a free-standing (011) film of 8 cation layers cut from polar orthorhombic (Pca21) HfO2, polar axis c, with 5 H2O taken up on each face per 37 Å² cell by r²SCAN+rVV10 (remark: not checked against measurements) → parent-crystal ΔE vs. bulk monoclinic (P21/c) 44.8 meV per cation
free-standing (100) slab of tetragonal (P42/nmc) ZrO$_{2}$ with 8 cation layers, clean (2×1) slab, indexed to a 3.6 Å × 3.6 Å × 5.2 Å cell by PBEsol on r²SCAN+rVV10 geometries (remark: not checked against measurements) → parent-crystal ΔE vs. bulk monoclinic (P21/c) 78.7 meV per cation